Crystal & Symmetry & Theory & Energy of formation [eV per atom] \\
\hline
triclinic C26H12F6N2S4 & P-1 & rVV10 & -0.29 \\